DFT results

Within a fit to the RPA's screening (on r2SCAN's bands), ZnBe₂O₃ (Imm2, orthorhombic) is found to have a screening parameter of 1.50 Å⁻¹. Within a fit to the RPA's screening (on r2SCAN's bands), HgAl₂SiAs₄ (I4̄2m, tetragonal) is found to have a screening parameter of 1.19 Å⁻¹. Bi₄As₄O₁₁S (P1̄, triclinic) was studied in a fit to the RPA's screening (on r2SCAN's bands), where its screening parameter equals 1.27 Å⁻¹. Within a fit to the RPA's screening (on r2SCAN's bands), CaAs2O6 (P-31m) is found to have a screening parameter of 1.46 Å⁻¹. Within a fit to the RPA's screening (on r2SCAN's bands), ordered Ga₀.₅Al₀.₅Sb (I4̄2d, tetragonal) is found to have a screening parameter of 1.13 Å⁻¹. Within a fit to the RPA's screening (on r2SCAN's bands), C₂H₄B₇N₇ (Pm, monoclinic) is found to have a screening parameter of 1.39 Å⁻¹. Within a fit to the RPA's screening (on r2SCAN's bands), K₂(NO₃)(N₃) (Pmc2₁, orthorhombic) is found to have a screening parameter of 1.40 Å⁻¹. Within a fit to the RPA's screening (on r2SCAN's bands), ZnBe4S5 (I-4) is found to have a screening parameter of 1.32 Å⁻¹. WSi2N4 (P-6m2) was studied in a fit to the RPA's screening (on r2SCAN's bands), where its screening parameter equals 1.40 Å⁻¹. zinc titanium nitride (P3m1, trigonal) was studied in a fit to the RPA's screening (on r2SCAN's bands), where its screening parameter equals 1.46 Å⁻¹. TiRuTe (F4̄3m, cubic) was studied in a fit to the RPA's screening (on r2SCAN's bands), where its screening parameter equals 1.43 Å⁻¹. anatase titanium(IV) oxide (I4₁/amd, tetragonal) was studied in a fit to the RPA's screening (on r2SCAN's bands), where its screening parameter equals 1.39 Å⁻¹. RbGaTe2 (C2/c) was studied in a fit to the RPA's screening (on r2SCAN's bands), where its screening parameter equals 1.10 Å⁻¹. SrAgP (P6₃/mmc, hexagonal) was studied in a fit to the RPA's screening (on r2SCAN's bands), where its screening parameter equals 1.27 Å⁻¹. Within a fit to the RPA's screening (on r2SCAN's bands), dirhodium trioxide(III) is found to have a screening parameter of 1.49 Å⁻¹. ordered SrZr₀.₅Ti₀.₅B₂O₆ (P1̄, triclinic) was studied in a fit to the RPA's screening (on r2SCAN's bands), where its screening parameter equals 1.40 Å⁻¹. cotunnite hafnium(IV) oxide was studied in a fit to the RPA's screening (on r2SCAN's bands), where its screening parameter equals 1.58 Å⁻¹. Within a fit to the RPA's screening (on r2SCAN's bands), hafnon (hafnium(IV) silicate) is found to have a screening parameter of 1.48 Å⁻¹. BeHfN2 (P3m1) was studied in a fit to the RPA's screening (on r2SCAN's bands), where its screening parameter equals 1.46 Å⁻¹. Within a fit to the RPA's screening (on r2SCAN's bands), Mg2ThSiN4 (P3121) is found to have a screening parameter of 1.36 Å⁻¹. Within a fit to the RPA's screening (on r2SCAN's bands), Al₂Ti₂SiO₉ (C2/c, monoclinic) is found to have a screening parameter of 1.46 Å⁻¹. BeAl₄S₇ (Cc, monoclinic) was studied in a fit to the RPA's screening (on r2SCAN's bands), where its screening parameter equals 1.25 Å⁻¹. Within a fit to the RPA's screening (on r2SCAN's bands), ordered Ge₀.₁₂₅Si₀.₈₇₅C (Pmm2, orthorhombic) is found to have a screening parameter of 1.43 Å⁻¹. AlTi3Si3O12N (R3) was studied in a fit to the RPA's screening (on r2SCAN's bands), where its screening parameter equals 1.43 Å⁻¹.